First-principles data

formula; space group; system; method; remark; result
Mo₂AlN; P6₃/mmc; neutral aluminum on the molybdenum site (Al_Mo), 32-site supercell; DFT (LDA); -; electronic DOS in a window of about ±0.4 eV centered on the Fermi energy 0.619 states/eV per atom
Zr₆SiSb₂; P31m; neutral silicon on the antimony site (Si_Sb), 27-site supercell; r2SCAN+SOC; doubtful: the average over energy may be far from the value at the Fermi level itself, and can even change the other way; electronic DOS in a window of about ±0.4 eV centered on the Fermi energy 0.440 states/eV per atom
Cu₃Si; C2/m; neutral copper-site vacancy (V_Cu) (site 2 of 3), 32-site supercell; DFT-r2SCAN; -; electronic DOS in a window of about ±0.4 eV centered on the Fermi energy 0.298 states/eV per atom
Co5Pt3Pd2; P4/mmm; Fe substituting for Co (next to 4 Co and 8 Pt), 20% Fe; SOGGA11; -; "electronic DOS in a window of about ±0.4 eV centered on the Fermi energy 1.211 states/eV per atom; degree of spin polarisation around EF -59.29 %; total spin magnetic moment of the cell 11.89 Bohr magnetons; largest local magnetic moment (spin contribution) 2.790 Bohr magnetons"
MoWPt₄Ni₃; Cm; -; rMS-RPBEl; -; electronic DOS in a window of about ±0.4 eV centered on the Fermi energy 0.609 states/eV per atom
Sc5CSe4; I4/m; S substituting for Se, 1 in 12; DFT (LDA); -; electronic DOS in a window of about ±0.4 eV centered on the Fermi energy 0.477 states/eV per atom
ZnInGeAs₃; Cm; zinc-site gallium (Ga_Zn), 1/6 substitution; DFT-PBEsol; -; electronic DOS in a window of about ±0.4 eV centered on the Fermi energy 0.087 states/eV per atom
Ba2Ga3Si; Fmmm; As substituting for Si, 1 in 4; DFT-PBEsol; -; electronic DOS in a window of about ±0.4 eV centered on the Fermi energy 0.482 states/eV per atom
HfZr6In; P4/mmm; neutral Zr vacancy (next to 4 In and 8 Zr), 32-atom cell; HISS; -; electronic DOS in a window of about ±0.4 eV centered on the Fermi energy 0.879 states/eV per atom
Zn₃Pd₅; Cmmm; -; DFT-r2SCAN; -; electronic DOS in a window of about ±0.4 eV centered on the Fermi energy 0.360 states/eV per atom
MnP-type PtSi; -; platinum-site zirconium (Zr_Pt), doped with 25% zirconium; rev-vdW-DF2; -; electronic DOS in a window of about ±0.4 eV centered on the Fermi energy 0.483 states/eV per atom
Ti2RuAu; P4/mmm; Zr substituting for Ti, 1 in 16; DFT-HSE06; -; electronic DOS in a window of about ±0.4 eV centered on the Fermi energy 0.601 states/eV per atom